First-principles data

Crystal  Case  Method  Remark  Result  experimental value
junction between SiGe (Ge fraction 0.9375) and SiGe (Ge fraction 0.65625), coherently strained to (001)-oriented Si₀.₀₆₂₅Ge₀.₉₃₇₅  -  HSE06+SOC  -  electron barrier from Si₀.₀₆₂₅Ge₀.₉₃₇₅ into Si₀.₃₄₃₇₅Ge₀.₆₅₆₂₅ -0.177 eV; hole barrier from Si₀.₀₆₂₅Ge₀.₉₃₇₅ into Si₀.₃₄₃₇₅Ge₀.₆₅₆₂₅ 0.167 eV; calculated energy gap of Si₀.₀₆₂₅Ge₀.₉₃₇₅ 0.783 eV; calculated energy gap of Si₀.₃₄₃₇₅Ge₀.₆₅₆₂₅ 0.773 eV  -
R-3m SrCN2(01-12) on R-3c LaAlO3(10-14)  -  r2SCAN+rVV10  -  W_sep 1.64 J/m^2; shortest nearest-neighbour distance across the interface 2.07 Å; interface dipole -1.78 eV  -
Ga substituting for Si at the ZrSi(001)/Si(111) interface  1.95×10¹⁴ per cm²  DFT-HSE06  an idealized interface; the same calculation in r2SCAN failed its lab check  change in electron barrier height upon doping 0.47 eV  -
InAs0.5P0.5/InP on InP(001)  -  HSE06+SOC  -  electron barrier from InAs₀.₅P₀.₅ into InP 0.232 eV; hole barrier from InAs₀.₅P₀.₅ into InP 0.318 eV; calculated energy gap of InAs₀.₅P₀.₅ 0.834 eV; calculated energy gap of InP 1.384 eV  -
Sn (100) [I4₁/amd] deposited on Cs₂PtC₂ (10-10) [P-3m1]  -  r2SCAN+rVV10  -  shortest nearest-neighbour distance across the interface 3.94 Å; interface dipole 2.29 eV  -
Pt on AlGaAs2(110)  -  r2SCAN with HSE06 band edges  this method failed a lab check: a barrier's change between two contacts on one III–V crystal; this method failed a lab check: a barrier's change between two nitrides or other such compounds on Si or Ge  ΦBn 1.10 eV; ΦBp 0.64 eV  -
Fm-3m Co2MnGa(110) on F-43m GaP(110)  -  r2SCAN+rVV10  -  shortest nearest-neighbour distance across the interface 2.15 Å; interface dipole 0.47 eV  -
In₂O₃ (11−20) (corundum type) covered by Cu (111)  -  r2SCAN+rVV10  -  interlayer distance at the interface 1.40 Å  -
Ti₅Si₄ (001) [P4₁2₁2] deposited on BaS₃ (001) [P-42₁m]  -  r2SCAN+rVV10  -  shortest nearest-neighbour distance across the interface 2.32 Å; interface dipole -0.93 eV  -
junction between Al₀.₁₂₅Ga₀.₈₇₅As₀.₃₁₂₅P₀.₆₈₇₅ and AlGaP (Al fraction 0.5), coherently strained to (001)-oriented GaP  -  HSE06+SOC  -  electron barrier from Al₀.₁₂₅Ga₀.₈₇₅As₀.₃₁₂₅P₀.₆₈₇₅ into Al₀.₅Ga₀.₅P -0.227 eV; hole barrier from Al₀.₁₂₅Ga₀.₈₇₅As₀.₃₁₂₅P₀.₆₈₇₅ into Al₀.₅Ga₀.₅P 0.490 eV; calculated energy gap of Al₀.₁₂₅Ga₀.₈₇₅As₀.₃₁₂₅P₀.₆₈₇₅ 1.950 eV; calculated energy gap of Al₀.₅Ga₀.₅P 2.213 eV  -
La₂O₃ (0001) [P-3m1] deposited on Ir (110) [Fm-3m]  -  r2SCAN+rVV10  an idealized interface; this method failed its lab check  static (relaxed-ion) inverse interfacial capacitance -0.2 m²/F; relaxed-ion EOT penalty -0.1 Å  -
CaAg on β-Ga2O3(001)  -  r2SCAN with HSE06 band edges  this method failed its lab check  ΦBn 0.24 eV; ΦBp 3.95 eV  -
Ni₃Sn₄ (001) [C2/m] deposited on SiC₂N₄ (110) [Pn-3m]  -  r2SCAN+rVV10  this method failed a lab check: work of separation  W_sep 0.41 J/m^2  -
Ge₇Sn with a Dy₂Ti₂O₇ overlayer  -  dielectric-dependent PBE0  a learned potential made the glass; this method failed its lab check; 4f levels left out  calculated energy gap of the insulator 5.119 eV  -
Fm-3m Li2O(111) on P63/mmc CuAlO2(10-10)  -  r2SCAN+rVV10 with HSE06 band edges  -  hole barrier from Li₂O into CuAlO₂ 0.94 eV; electron barrier from CuAlO₂ into Li₂O 4.11 eV  -
HfMo2 on diamond(110)  -  r2SCAN with HSE06 band edges  this method failed its lab check  ΦBn 4.22 eV; ΦBp 1.07 eV  -
film of NiZn on diamond (110)  -  r2SCAN with HSE06 band edges  this method failed its lab check  ΦBn 4.07 eV; ΦBp 1.23 eV  -
Cu(111) on Ni2B(101) (CuAl2 structure)  -  r2SCAN+rVV10  -  W_sep 3.59 J/m^2; work of adhesion Wad (at most 2γ_metal) 3.59 J/m^2; contact angle θ 21 degrees; interlayer distance at the interface 1.84 Å  -
Pm-3m LaZn(110) on F-43m HoAuSn(110)  -  r2SCAN+rVV10 with HSE06 band edges  this method failed a lab check: a barrier's change between two metals on one substrate; 4f levels left out  ΦBn 0.14 eV; ΦBp -0.10 eV  -
GaAs (110) [F-43m]/ZnSnP₂ (110) [I-42d] heterojunction  -  r2SCAN+rVV10 with HSE06 band edges  not checked against measurements  hole barrier from GaAs into ZnSnP₂ 0.38 eV; electron barrier from ZnSnP₂ into GaAs -0.03 eV  the interface of GaAs with ZnSnP2: valence band offset 0.13 eV (GaAs's edge is the higher), conduction band offset 0.03 eV (in size, staggered gaps)
Nb (110) [Im-3m] deposited on ZrTe₃ (001) [P2₁/m]  -  r2SCAN+rVV10  -  W_sep 2.09 J/m^2; shortest nearest-neighbour distance across the interface 2.79 Å; contact potential difference (CPD) -0.23 eV  -
crystalline MoWN₂/Al₂O₃ interface, interfacial oxygen 4.5 nm⁻²  -  r2SCAN with HSE06 band edges  a learned potential made the glass; doubtful  ΦBp 3.096 eV  -
C2/m CuAl(001) on P63/mmc K3P(10-10)  -  r2SCAN+rVV10  this method failed a lab check: work of separation  W_sep 1.30 J/m^2  -
Ti₂InN (0001) [P6₃/mmc] deposited on Ti₅Si₃ (10-10) [P6₃/mcm]  -  r2SCAN+rVV10  -  W_sep 4.60 J/m^2; shortest nearest-neighbour distance across the interface 2.52 Å; contact potential difference (CPD) 0.15 eV  -
InSe/phosphorene vdW heterojunction  -  r2SCAN+rVV10 with HSE06 band edges  this method failed a lab check: barrier for holes  hole barrier from phosphorene into InSe 1.078 eV  -
rutile-type ZnF₂ (110) covered by Al (001)  -  r2SCAN+rVV10  this method failed its lab check  W_sep 0.65 J/m^2; work of adhesion Wad (at most 2γ_metal) 0.65 J/m^2; contact angle θ 117 degrees  -
rock salt-type NbC (001) covered by Cr (110)  -  r2SCAN+rVV10  -  W_sep 3.22 J/m^2; work of adhesion Wad (at most 2γ_metal) 3.22 J/m^2; contact angle θ 88 degrees; interlayer distance at the interface 1.57 Å  -
α-FeSi2 on Si(110), with segregated S  -  r2SCAN with HSE06 band edges  this method failed its lab check  ΦBn 0.25 eV; ΦBp 0.87 eV  -
film of Pb on InAlP₂ (001)  -  r2SCAN with HSE06 band edges  this method failed a lab check: a barrier's change between two contacts on one III–V crystal; this method failed a lab check: a barrier's change between two nitrides or other such compounds on Si or Ge  ΦBn 1.53 eV; ΦBp 0.71 eV  -
R-3c LaAlO3(01-12) on Fm-3m Ni(100)  -  r2SCAN+rVV10  an idealized interface; this method failed its lab check  static (relaxed-ion) inverse interfacial capacitance 2.0 m²/F; relaxed-ion EOT penalty 0.7 Å  -
O_i at the CoSi₂(001)/Si(001) interface, 7-fold model  0.84×10¹⁴ per cm²  DFT-r2SCAN  another sort of site lies lower; the contact is strongly strained; an idealized interface; this method failed its lab check  E_seg (from bulk Si) -0.24 eV; impurity segregation energy (interface minus bulk CoSi₂) -1.47 eV  -
monolayer MoSe2 on Nb(100)  -  r2SCAN+rVV10  the sheet didn't stay whole  rigid work of separation 3.702 J/m^2; equilibrium interlayer distance deq 1.992 Å; work function Φ of the contact 3.636 eV; vacuum-level shift ΔE_vac upon sheet adsorption 1.076 eV  -